Simulation summary

Within rVV10, Hf2H4Se3S (#8) (remark: doubtful: the cell and its end members may not have kept one structure) is found to have a mixing energy relative to HfH2Se2 and HfH2S2 in the C2/m structure of 0.138 meV atom⁻¹.